Calculated properties

formula & symmetry & theory & result \\
\hline
BaMg₃Ga₂ & #12 & r²SCAN & average Bader charge of Ba 1.18 e; average Bader charge of Mg 1.27 e; average Bader charge of Ga -2.49 e \\
Mg₅Ga₆ & #65 & r²SCAN & average Bader charge of Mg 1.53 e; average Bader charge of Ga -1.28 e \\
La₅S₆ & #12 & r²SCAN+rVV10 & ratio of absorption cross-section to particle volume for a small sphere suspended in water at wavelengths of 400 to 700 nm 11 μm²/μm³; ratio of absorption cross-section to particle volume for a small sphere suspended in water at wavelengths of 700 to 1350 nm 29 μm²/μm³ \\
Ba₂GdNbO₆ double perovskite & #87 & r²SCAN & magnitude of C_Q(Gd) 0.775 MHz; highest Gd NQR frequency 0.387 MHz; EFG V_zz (Nb) 0.25 ×10²¹ V/m²; EFG asymmetry (Nb) 0.00; magnitude of C_Q(Nb) 1.92 MHz; highest Nb NQR frequency 0.320 MHz \\
ScMgAuZn & #216 & r²SCAN & elastic modulus c11 115 GPa; elastic modulus c12 78.1 GPa; elastic modulus c44 63.5 GPa \\
MoZnGa₂ & #139 & r²SCAN & hyperbolic bandwidth 0.00 eV; average interband ε₂ between 800 and 2500 nm 7.9 \\
MgAlSi & #62 & r²SCAN & minimum Al–Si interatomic distance 2.54 Å; minimum Mg–Si interatomic distance 2.78 Å \\
La₂Rh₄Sn₃ & #64 & r²SCAN & maximum ρλ over the transport axes 31.9 ×10⁻¹⁶ Ω m² \\
Cs₂NaCmF₆ & #225 & r²SCAN & E above hull 7 meV/atom; cohesive energy per atom 4.62 eV/atom; D_calc 5.61 g/cm3; net magnetic moment 7 μB per formula unit; formation energy per atom including spin-orbit coupling -3.459 eV/atom \\
La₅Au₃Al₁₇ & #107 & r²SCAN & elastic modulus c11 138 GPa; elastic modulus c12 40.8 GPa; elastic modulus c13 65.6 GPa; elastic modulus c33 136 GPa; elastic modulus c44 57.0 GPa; elastic modulus c66 49.8 GPa \\
Ba₂Zn₂As₂O & #194 & HSE06 & calculated minimum direct band gap 1.21 eV; calculated band gap in the presence of spin-orbit coupling 1.12 eV \\
half-Heusler CePtBi & - & r²SCAN+rVV10 & separation of the two highest valence bands in the VBM spin channel 1.01 eV \\
CaGa2SnO6 & R3 & r²SCAN & conduction-band density-of-states effective mass 0.27 m₀; N_C (300 K) 3.6e+18 cm^-3; splitting between the lowest and second-lowest conduction bands 3.50 eV; effective mass of holes 6.1 m₀; hole DOS effective mass 19 m₀; effective density of states in the valence band at 300 K 2.1e+21 cm^-3 \\
Li₂MnCrO₄ & #15 & r²SCAN+U & ΔE_f -2.28 eV/atom \\
YAg₂Sn₂ & #129 & r²SCAN & average Bader charge of Y 1.71 e; average Bader charge of Ag -0.55 e; average Bader charge of Sn -0.30 e \\
HgScBr3 & R-3 & HSE06 & calculated minimum direct band gap 2.34 eV; calculated band gap in the presence of spin-orbit coupling 1.91 eV; calculated spin-orbit-corrected direct band-gap energy 2.35 eV \\